Computed values

At the rev-vdW-DF2 level, the band of the N-H stretch of hydrogen-bonded NH bonded to two Si (one mode per cell) at the reacting site after the step N-H* + Si(nPr)(OMe)3 → N-Si(nPr)(OMe)2* + MeOH on (0001) face of beta-Si$_3$N$_4$ carrying 6.0 NH$_2$ sites and 6.0 NH sites per nm² (1.5 nm² per periodic cell) (remark: not checked against measurements; the product may have lower forms) shows an infrared intensity (per cell, field normal to the surface) of 54 km/mol.
According to HISS, the Pt–As complex (PtSi–AsSi) in diamond cubic Si (Fd-3m, No. 227) (μ$_{tot}$(q = +1) = 0 μB, μ$_{tot}$(q = 0) = 1 μB) (remark: such values missed their lab check) has a relaxation energy (charge +1, from the geometry of charge 0) of 0.15 eV, a Huang Rhys factor (charge +1, from the geometry of charge 0) of 6.8, an effective phonon energy (charge +1, along the +1/0 configuration coordinate) of 21 meV, a relaxation energy (charge 0, from the geometry of charge +1) of 0.14 eV, a Huang Rhys factor (charge 0, from the geometry of charge +1) of 6.6 and an effective phonon energy (charge 0, along the +1/0 configuration coordinate) of 21 meV.
According to DFT (r2SCAN), a Zn atom (bonded to 4 O; 3.99 Å from the defect) at two interstitial H from a split H2 (charge 0; as one H on metal and a hydroxyl; the metals nearest to either H are Zn at 1.6 Å, Ga at 2.4 Å, Zn at 2.5 Å, Ga at 2.6 Å and Zn at 2.7 Å) in low-density amorphous InGaZnO$_4$ (5.53 g/cm³) (remark: not checked against measurements; a learned potential made the glass; with the core hole its sign may differ) has an initial-state Zn 1s binding-energy shift (relative to its element's mean in the defect-free film) of 0.07 eV and an initial-state Zn 1s binding-energy shift (relative to the same atom without the defect) of 0.05 eV.
At the DD-PBE0 on HSE06 geometries level, Al-site Li (LiAl) in 2H-AlN (charge 0, spin 1, about Cs symmetry, nucleus: N with 3 Al at 1.89 to 1.91 Å and 1 Li at 2.20 Å, with the most spin, mean of 2 alike) shows an isotropic ¹⁴N hyperfine coupling a of 9.92 MHz, an axial ¹⁴N hyperfine coupling b (A∥ = a + 2b) of 17.0 MHz, a quadrupole coupling eQVzz/h of ¹⁴N of 5.42 MHz and a net spin on the atom (in its Voronoi cell) of 0.732 electrons.